Simulation summary

TaCoAl₂ (No. 69), uniaxial strain ∥ [010]: +1.6% by DFT-PBEsol => net magnetization 0.00 Bohr magnetons per atom
FeCo₇ (No. 123) by vdW-DF-C09 => net magnetization 1.71 Bohr magnetons per atom
BaSrNi₆ (No. 156) by DFT-PBE => net magnetization 0.24 Bohr magnetons per atom
Li₆CoCl₈ (No. 225) by DFT (LDA) => net magnetization 0.20 Bohr magnetons per atom
MnFeBr₆ (No. 146) by DFT (LDA) => net magnetization 0.12 Bohr magnetons per atom
L12 FeNi3 (Pm-3m) by DFT-PBE => net magnetization 1.21 Bohr magnetons per atom [measured: saturation moment per atom 1.22 μB (single crystal, 300 K, atomically ordered, volume magnetization)]
PdPtNi₂ (No. 166) by WC => net magnetization 0.50 Bohr magnetons per atom
FePtNi₂ (No. 164) by DFT-PBE => net magnetization 1.08 Bohr magnetons per atom
K₃NaMnO₄ (No. 15) by PBE+U => net magnetization 0.00 Bohr magnetons per atom
LaNdCuO4 (I4mm) by DFT-PBE => net magnetization 0.40 Bohr magnetons per atom
AgCrS2 (C2/m), +1.2% biaxial strain in the (001) plane by DFT-PBEsol => net magnetization 0.00 Bohr magnetons per atom
MgCoO₂ (No. 26), -2.25% (001) biaxial strain, out-of-plane dimension fixed by DFT-PBEsol => net magnetization 0.00 Bohr magnetons per atom
MnCoC₂O₆ (No. 148) by r2SCAN+rVV10 => net magnetization 0.20 Bohr magnetons per atom
Co₅Pd₃ (No. 187) by DFT-PBE => net magnetization 1.19 Bohr magnetons per atom
Hf₂ZrMoO₈ (No. 25) by DFT-PBE => net magnetization 0.17 Bohr magnetons per atom
Co₂₀Zn₃C₆ (No. 225) by DFT-PBE => net magnetization 0.58 Bohr magnetons per atom